Compound & System & Theory & Remark & Hirshfeld magnetic moment of Sc [Bohr magnetons] & Total spin moment of the cell [Bohr magnetons] \\
\hline
one Sc adatom on free-standing graphene with a V2(H)4 divacancy, i.e. one H bonded to each of the 4 rim atoms & in the ground-state configuration & r2SCAN+rVV10 & the spin state depends on the k-mesh & 0.00 & 0 \\
one Sc atom on free-standing monolayer 1T-ZrS2 with one S vacancy in the upper face & where it lands from below & r2SCAN+rVV10 & the spin state depends on the k-mesh & 0.03 & 1 \\